Computed values

Compound, Space group, Case, Functional, Remark, Result
tantalum trialuminide, #139, "D022 structure, under a constant hydrostatic pressure of 8 GPa, in shear on (001) along [010], other stresses relaxed, stress and strain counted from the hydrostatic state", RPBE, past the first instability in r2SCAN, shear component of the Cauchy stress at an imposed shear strain of 24.5% 19.5 GPa; shear component of the Cauchy stress at an imposed shear strain of 28% 20.0 GPa; shear component of the Cauchy stress at an imposed shear strain of 31.5% 19.3 GPa
reaction SiHCl3* → SiCl3* + H* on Ru/Si-terminated CsCl-type RuSi(110) with 2.1 trimethylenemethane (tmm) per nm² preadsorbed, -, "0.97 nm² cell, tmm: trimethylenemethane", optB88-vdW//rev-vdW-DF2, the same calculation in rev-vdW-DF2 missed its lab check on clean surfaces' barriers; it may split as it lands; a lower path may have been missed, barrier height from the adsorbed reactant to the transition state 0.16 eV
"hydroxylated hexagonal La2O3(0001), with 10.0 OH per nm²", -, "band of the bend of OH bonded to three La (mixed with the bend of OH bonded to Hf and La; the 2nd highest in wavenumber of 4 such; one mode per cell) at the reacting site after the step O-H* + O-HfCl3* → (O)2HfCl2* + HCl (earlier: HfCl4 binds at O-H and loses Cl as HCl), 1.2 nm² cell", rev-vdW-DF2, such values missed their lab check in r2SCAN+rVV10; one of several forms of this termination; the product may have lower forms, harmonic frequency 755 cm-1
monoclinic ZrO2, P21/c, "La on Zr's site next to Ti on Zr's site, charge -2, spin 1/2, about C1 symmetry, nucleus: O with 3 Zr at 2.14 to 2.25 Å and 1 Ti at 2.17 Å, 2.17 Å from the atom with the most spin", HSE06, -, isotropic hyperfine parameter a for ¹⁷O 2.38 MHz; ¹⁷O anisotropic hfi parameter (A∥ − a)/2 -2.25 MHz; ¹⁷O quadrupole coupling constant -0.53 MHz; EFG asymmetry parameter η 0.74; N↑ − N↓ in the atom's Voronoi cell 0.019 electrons; l = 1 component of the spin population in the atom's PAW sphere 0.003 electrons
cubic BN (F-43m) with Ge on 1.56% of the B sites (1.3×10²¹ cm⁻³), -, "periodic array of neutral dopants, at the undoped r2SCAN lattice, no spin-orbit coupling", HSE06 on r2SCAN geometries, not checked against measurements, penetration of the Fermi level into the conduction band 0.497 eV
Ta4N5, #87, "B trapped at a vacancy of N, the lowest of the inequivalent N sites, B next to 5 Ta", r²SCAN, "rough, from a coarse k-mesh", defect relaxation volume 4.6 Å³
the reaction HfCp2N* + H* → HfCpN* + CpH* on Hf/N-terminated HfN(100), -, -, rev-vdW-DF2, "the saddle is only one stage's, and another may be higher; the barrier may be far too high, as the path may not begin at the reactant's lowest pose; DFT didn't follow the whole path", "d(Hf–C) at the transition state for the bond being cleaved 3.13 angstrom; length of the forming C-H bond in the transition state 1.11 angstrom; imaginary frequency of the transition state (magnitude, rigid slab) 115 cm-1; net QTAIM charge on the adsorbate in the transition state -1.02 e; zero-point energy contribution to the forward activation barrier 0.15 eV"
polar orthorhombic (Pca21) ZrO2 with C on 1.56% of the anion sites and compensating vacancies on 1.56% of the O sites, -, "stress-free, Zr32CO62 cell, single domain, axis 1 the long one and 3 along the polarization as counted from fluorite", r²SCAN, not checked against measurements, "d33 -0.8 pm/V; d31 -3.2 pm/V; d32 -2.6 pm/V; d15 -2.4 pm/V; d24 11.4 pm/V; thin-film piezoelectric coefficient d33,f along c, substrate-clamped -2.56 pm/V"
W-doped Ir(111)/bilayer graphene coincidence interface, -, "one solute atom per 0.83 nm², matched at 13:16 surface cells, rotated by 13.9°, graphene strained by -0.5% and -0.5%", RPBE+D4, "the same calculation in r2SCAN missed its lab check; an idealized interface, with no sites tried inside the graphene", "free-surface minus interface segregation energy per solute atom (Rice-Wang, negative = embrittling), with the solute on the Ir fracture surface 0.03 eV"
magnesium oxide, #225, "aluminum at an interstitial site, charge +1", r²SCAN, -, on-site force constant of Al along the softest direction 21.7 eV/Å²; middle eigenvalue of the on-site force-constant matrix of Al 21.7 eV/Å²; Al self-force constant along the stiffest principal axis 30.3 eV/Å²
"bare cubic TaN(100), distorted", -, "N atom (bonded to 2 C and Si) of intact adsorbed SiH(NMe2)3, coverage 0.65 per nm²", r2SCAN ΔSCF on r2SCAN+rVV10 geometries, "not checked against measurements; the thin slab distorts; the surface is metastable, as it has a lower form; the slab is probably too thin, so it may be 0.4 eV off", "initial-state part of the N 1s shift (relative to N bonded to 2 C and Si in gaseous SiH(NMe2)3, after adding the adsorbate-free surface's work function) 0.58 eV"
clean GaAs(110) slab, -, "Hf atom (bonded to 4 N, and to As of the surface) of intact adsorbed Hf(NMe2)4, coverage 0.74 per nm²", r2SCAN on r2SCAN+rVV10 geometries, -, "Q_Bader of Hf (ground state) 2.30 e; Hf Bader charge (core-hole state, incl. hole charge) 2.22 e; change in adsorbate Bader electron population from the ground state to the core-hole state (overestimates electron transfer) 0.38"
"Ge/α-quartz SiO2(0001) (single adatom, bare siloxane-terminated surface)", -, -, r2SCAN+rVV10, -, "d_min(adatom–O) at the lowest-energy adsorption site 2.44 angstrom; vertical adatom height in the most favourable adsorption site, referenced to the clean surface's outermost atom 2.40 angstrom; Bader charge at the lowest-energy site 0.02 e; absolute Hirshfeld spin moment of the adatom at its most stable site 1.79 μB"
amorphous In-Ga-Zn-O (In:Ga:Zn = 1:2:1), -, "Ga atom (bonded to 4 O; 3.45 Å from the defect) at an O vacancy (charge 0; the missing O was bonded to 1 In and 2 Zn; nearest metals Zn at 1.6 Å, In at 1.6 Å, Zn at 1.9 Å, Ga at 3.4 Å and Ga at 3.6 Å)", r²SCAN, such values missed their lab check; a learned potential made the glass, C_Q (e²qQ/h) of ⁷¹Ga 21.9 MHz; EFG asymmetry parameter η 0.81
pristine anatase TiO2(101), -, "ordered monolayer of the carboxylic acid C12H24O3 (R-COOH → RCOO* + H*, R = 11-hydroxyundecyl, H* on a surface anion), 5.17 molecules per nm², 2 per cell", rev-vdW-DF2, not checked against measurements, "reaction energy per molecule relative to the uncoated surface and gas-phase molecules (negative = favorable) -2.19 eV; ΔE_rxn per unit area (vs uncoated surface + gas, negative if exothermic) -11.3 eV/nm²"
cubic indium oxide, -, "vanadium-on-indium substitution, charge 0, spin 1, on the In site with 6 O at a mean 2.19 Å, about C2 symmetry, nucleus: In with 6 O at 2.18 to 2.22 Å, 3.8 Å from the atom with the most spin, mean of 2 alike", HSE06, the isotropic part lacks core polarization, "A_iso(¹¹⁵In) 8.14 MHz; axial component of the ¹¹⁵In hyperfine tensor, (A∥ − a_iso)/2 0.46 MHz"
"free-standing α-Ga2O3(11-20) thin film (corundum, R-3c, 10 cation layers)", -, "indexed on a 5.0 × 5.0 × 13.4 Å cell, bare", r2SCAN+rVV10, not checked against measurements, "mean cation–anion bond length in cation layer 1 (numbered from the surface, average of the two faces) 1.930 angstrom; mean cation–anion bond length in cation layer 2 (numbered from the surface, average of the two faces) 1.967 angstrom; mean cation–anion bond length in cation layer 3 (numbered from the surface, average of the two faces) 1.985 angstrom; mean cation–anion bond length in cation layer 4 (numbered from the surface, average of the two faces) 1.983 angstrom; mean cation–anion bond length in cation layer 5 (numbered from the surface, average of the two faces) 1.984 angstrom"
amorphous Ta2O5, -, "reaction Ta-O + HBr → Ta-Br + H-O of one molecule with one Ta-O bond, at one 2.01 Å bond picked for a low transition state, with the attacked Ta bonded to 5 O, and the leaving O to 3 Ta at angles of 100° and 141° to the bond", r2SCAN+rVV10, this method missed its lab check on reaction energies; a learned potential made the glass; the search is unsure in glasses with a metal; the attacked bond doesn't fully break, "energy change on reaction, starting from the free gas and the gas-free glass (negative when favoured) 0.36 eV"
reactant complex of the gas-phase protolysis MoHCp2(OH) + H2O → MoCp2(OH)2 + H2, -, singlet, PBE0-D3(BJ)//ωB97X-D3(BJ), not checked against measurements, H − H(separated reactants) at 298 K -44.6 kJ mol⁻¹
NH2NH(a) → NHNH(a) + H(a) on the Rh(100) facet, -, -, r2SCAN+rVV10//rev-vdW-DF2, the same calculation in rev-vdW-DF2 missed its lab check, barrier height from the adsorbed reactant to the transition state 0.62 eV
wurtzite AlN, P63mc, "Sr on Al's site, charge 0, spin 1/2, about Cs symmetry, nucleus: Sr with 5 N at 2.28 to 2.95 Å, part of the defect, 2.28 Å from the atom with the most spin", PBEsol on HSE06 geometries, the isotropic part lacks core polarization, isotropic ⁸⁷Sr hyperfine coupling constant 17.3 MHz; dipolar hyperfine coupling constant T of ⁸⁷Sr (A∥ = a_iso + 2T) -16.3 MHz
amorphous GeSe network, -, "one N2 molecule, at one cell's bottleneck, in a ring of 8 Ge and 7 Se atoms, centred 2.31 Å from the nearest atom of the undisturbed glass, closest contact N to Ge 2.74 Å", transition-state theory on r2SCAN+rVV10, not checked against measurements; a learned potential made the glass; bonds of the glass change; a lower path may be missing; uncertain by an order of magnitude or more; a real film may be far more permeable, base-10 logarithm of the gas permeability of that cell in mol/(m·s·Pa) at 25 °C in the dilute limit -47.4; base-10 logarithm of the gas permeability of that cell in mol/(m·s·Pa) at 200 °C in the dilute limit -35.5; base-10 logarithm of the gas permeability of that cell in mol/(m·s·Pa) at 400 °C in the dilute limit -29.4
CH2C(C)NH2 adsorbed on the Co/Si termination of CoSi2(110), -, -, rev-vdW-DF2, -, Bader charge on the adsorbate (net) -1.95 e; work function change upon adsorption at one adsorbate per 1.21 nm² -0.77 eV; top harmonic vibrational frequency of the adsorbed species 3355 cm-1
amorphous Ga-Zn-O with Ga:Zn = 2:1, -, "O atom (bonded to 3 Ga; 3.05 Å from the defect) at interstitial H (charge -1; as a hydroxyl; nearest metals Ga at 2.4 Å, Ga at 2.5 Å, Ga at 2.6 Å, Ga at 2.8 Å and Zn at 3.0 Å)", r²SCAN, such values missed their lab check; a learned potential made the glass; metals trap two of the electrons; includes a lasting rearrangement of the glass, ¹⁷O quadrupolar coupling constant C_Q 5.99 MHz; EFG asymmetry parameter η 0.34